DFT results

AgHg2AlTe4 [I-42m] by evGW0@r2SCAN -> theoretical Eg 0.9 eV
Pb2SiGe3 [Cm], 4 GPa by r2SCAN+SOC -> theoretical Eg 0.0 eV
PdNi2Al [P4/mmm], -1.5% uniaxial strain along [001] by DFT (LDA) -> theoretical Eg 0.0 eV
AgYS2 [I41/amd] by AM05 -> theoretical Eg 0.6 eV
Mg2Cd2SeTe3 [Amm2] by TASK -> theoretical Eg 2.7 eV
Ti6Ga2O [Fm-3m] by HLE17 (remark: doubtful: so small a gap may close between the k-points) -> theoretical Eg 0.1 eV
alpha′-gallium(III) sulfide [Cc], 4 GPa by DFT-HSE06 -> theoretical Eg 3.1 eV; vs measured: Ga2S3 (Cc) at ambient pressure: band gap = 3.2 eV
Mg5HgO6 [P-3m1] by rSCAN -> theoretical Eg 1.8 eV
Sr3Ca3Pt3Ag2Au [C2], (100) plane strained biaxially by +2.4% by rVV10 -> theoretical Eg 0.0 eV
Mo3S2Te4 [P3m1] by r2SCAN+rVV10 -> theoretical Eg 0.0 eV
PbCdSe2 [R-3m], -1% [0001] uniaxial strain by GW (G₀W₀@r2SCAN) -> theoretical Eg 1.0 eV
Ti3TaZn2 [P-3m1], in the unit cell of Ti3TaSn2 by DFT-HSE06 -> theoretical Eg 0.0 eV
InB2As2Sb [Imm2] by r2SCAN+rVV10 -> theoretical Eg 0.0 eV
AgCu4 [I4/m] by DFT-HSE06 -> theoretical Eg 0.0 eV
Cd2Hg3Te5 [R3m], (0001) plane strained biaxially by -2% by DFT-r2SCAN (remark: doubtful: the gap is so narrow that the bands may be crossed or inverted) -> theoretical Eg 0.0 eV
TaPt6Si4 [P-6m2] by DFT-r2SCAN -> theoretical Eg 0.0 eV
B3N2As [I-4m2], 2.5 GPa by HSE12s -> theoretical Eg 1.6 eV
Ga2B2As3Sb [R3m], in the unit cell of Ga2B2P3Sb by DFT-HSE06 -> theoretical Eg 0.9 eV
Y5InN6 [P2/m] by DD-RSH-CAM -> theoretical Eg 1.8 eV
L12 Pt3Ge [Pm-3m] by PBEsol+SOC -> theoretical Eg 0.0 eV
ScTiB4 [P6/mmm] by PBEsol+DMFT -> theoretical Eg 0.0 eV
ZrPd2O6 [P-31m], -1% [1-100] uniaxial strain by mBJ -> theoretical Eg 2.1 eV
In2NP [P3m1], +0.75% biaxial strain in the (0001) plane by DFT-HSE06 -> theoretical Eg 0.0 eV
LaScSe2 [R3m] by WC -> theoretical Eg 0.0 eV
LaBiV2O8 [I-4m2] by PBE0 -> theoretical Eg 5.2 eV
Ba2CdCu [R3m] by HISS -> theoretical Eg 0.0 eV
Zr2TiC [P-6m2] by HISS -> theoretical Eg 0.0 eV
tin(IV) chloride (SnCl4) [P-43m] by r2SCAN+D3(BJ) -> theoretical Eg 3.4 eV
YCuSSe [P3m1] by HSE03 -> theoretical Eg 2.0 eV
Tl2CdZnF6 [P4/mmm], (001) biaxial strain, ε∥ = +2.4%, ε⊥ = 0 by DFT-HSE06 -> theoretical Eg 5.1 eV
Sc3SbS3 [Cm] by r2SCAN+SOC -> theoretical Eg 1.2 eV
YAgSe2 [C2/m], (010) biaxial strain, ε∥ = +1%, ε⊥ = 0 by DFT-r2SCAN -> theoretical Eg 2.2 eV